Simulation summary

formula	symmetry	method	result
monoclinic F5MnPd	C2/c, #15	r2SCAN+U	ΔEf -2.16 eV per atom
orthorhombic InNaSn	Pnma, #62	r²SCAN	B0 33 GPa
rhombohedral S3SbTl3	R3m, #160	r2SCANh	volume per atom 29.3 Å^3/atom
monoclinic MnO6V5	C2/m, #12	PBE+U	ΔEf -2.05 eV per atom
tetragonal lithium orthothiosilicate	P4_2/nmc, #137	PBEsol	volume per atom 18.9 Å^3/atom
monoclinic AlCrLi2O4	P2/c, #13	r2SCAN+U	mass density 3.89 g cm⁻³; decomposition energy (negative if stable) 3 meV atom⁻¹
orthorhombic MgNNa	Pbcm, #57	r²SCAN	lowest exciton binding energy including phonon screening 0.0088 eV; radius aX of the lowest-lying exciton (lattice polarisation included) 29.3 Å; relative lowering of the ground-state exciton binding energy by lattice polarization 90 %; energy below which phonons contribute 90% of the ionic screening 72 meV
MgHfS2	P63/mmc	r²SCAN	volume per atom 17.1 Å^3/atom
hexagonal UZr2	P-6m2, #187	r²SCAN	computed electronic band gap 0.00 eV
monoclinic manganese(III) arsenate	C2/c, #15	r2SCAN+U+rVV10	site magnetic moment (max.) 3.32 Bohr magnetons; saturation magnetization 0.67 T; energy of the lowest non-ferromagnetic order relative to the ferromagnetic state 3 meV per magnetic atom
monoclinic HMn2O6Sc	Cm, #8	r2SCAN+rVV10	total magnetic moment per atom 0.00 μ_B/atom
rhombohedral Ge2MgO6Pb	R-3, #148	r2SCAN+rVV10	total magnetic moment per atom 0.00 μ_B/atom